BiCrO4 (space group Cmcm)
functional: r2SCAN+U
hole eff. mass (c direction): 3.3 m₀
hole eff. mass (a direction): 4.3 m₀
hole effective mass along [010]: 4.4 m₀

Cs3NaCe3Te8 (space group R-3m)
functional: r2SCAN+rVV10
average QTAIM atomic volume of Cs: 41.3 Å³
average QTAIM atomic volume of Na: 10.3 Å³
average QTAIM atomic volume of Ce: 21.5 Å³
average QTAIM atomic volume of Te: 51.6 Å³